DFT results

Compound & System & Method & Remark & Energy relative to the wurtzite film [meV per formula unit] \\
\hline
Zn-Si co-doped h-BN-like GaN (8.33% Zn, 8.33% Si of cation sites), constrained to be planar & epitaxially strained to the (0001) plane of the wurtzite phase at +2% biaxial strain, single Ga$_{40}$Zn$_{4}$Si$_{4}$N$_{48}$ SQS & r²SCAN & not checked against measurements & 461.2 \\
layered hexagonal phase of Al$_{0.75}$Sc$_{0.25}$N with hafnium on 6.25% of the cation sites and a compensating cation-vacancy concentration of 2.08% of those sites, constrained to stay flat & epitaxially strained to the (0001) plane of the wurtzite phase at -3% biaxial strain, single Al$_{32}$Sc$_{12}$Hf$_{3}$N$_{48}$ SQS & r²SCAN & not checked against measurements & 393.7 \\
layered hexagonal phase of AlN with zirconium on 6.25% of the cation sites and a compensating cation-vacancy concentration of 2.08% of those sites, constrained to stay flat & epitaxially strained to the (0001) plane of the wurtzite phase at -1% biaxial strain, single Al$_{44}$Zr$_{3}$N$_{48}$ SQS & r²SCAN & not checked against measurements & 402.1 \\
Zn-Zr co-doped h-BN-like GaN (8.33% Zn, 8.33% Zr of cation sites), constrained to be planar & epitaxially strained to the (0001) plane of the wurtzite phase at +2% biaxial strain, single Ga$_{40}$Zn$_{4}$Zr$_{4}$N$_{48}$ SQS & r2SCAN+rVV10 & not checked against measurements & 356.5 \\
layered hexagonal (held flat) GaN with Ca on 16.7% of the cation sites and Zr on 16.7% of the cation sites & clamped to the wurtzite phase's (0001) plane at -2% biaxial strain, one quasi-random Ga32Ca8Zr8N48 cell & r2SCAN+rVV10 & not checked against measurements & 406.1 \\
Zn-Hf co-doped h-BN-like GaN (8.33% Zn, 8.33% Hf of cation sites), constrained to be planar & epitaxially strained to the (0001) plane of the wurtzite phase at +2% biaxial strain, single Ga$_{40}$Zn$_{4}$Hf$_{4}$N$_{48}$ SQS & r2SCAN+rVV10 & not checked against measurements & 359.3 \\
Ca-Zr co-doped h-BN-like AlN (16.7% Ca, 16.7% Zr of cation sites), constrained to be planar & epitaxially strained to the (0001) plane of the wurtzite phase at +3% biaxial strain, single Al$_{32}$Ca$_{8}$Zr$_{8}$N$_{48}$ SQS & LDA & not checked against measurements & 107.3 \\
layered hexagonal (held flat) AlN with Ca on 16.7% of the cation sites and Ti on 16.7% of the cation sites & clamped to the wurtzite phase's (0001) plane at +1% biaxial strain, one quasi-random Al32Ca8Ti8N48 cell & r²SCAN & not checked against measurements & 280.9 \\
layered hexagonal (held flat) GaN with Zn on 16.7% of the cation sites and Si on 16.7% of the cation sites & clamped to the wurtzite phase's (0001) plane at -2% biaxial strain, one quasi-random Ga32Zn8Si8N48 cell & HSE06 on r2SCAN+rVV10 geometries & not checked against measurements & 637.3 \\
layered hexagonal phase of AlN with hafnium on 6.25% of the cation sites and a compensating cation-vacancy concentration of 2.08% of those sites, constrained to stay flat & epitaxially strained to the (0001) plane of the wurtzite phase at -2% biaxial strain, single Al$_{44}$Hf$_{3}$N$_{48}$ SQS & LDA & not checked against measurements & 474.6 \\
layered hexagonal (held flat) AlN with Si on 6.25% of the cation sites and compensating vacancies on 2.08% of the cation sites & clamped to the wurtzite phase's (0001) plane at -2% biaxial strain, one quasi-random Al44Si3N48 cell & r2SCAN+rVV10 & not checked against measurements & 557.7 \\
layered hexagonal (held flat) GaN with Lu on 33.3% of the cation sites & clamped to the wurtzite phase's (0001) plane at -3% biaxial strain, one quasi-random Ga32Lu16N48 cell & LDA & not checked against measurements & 465.4 \\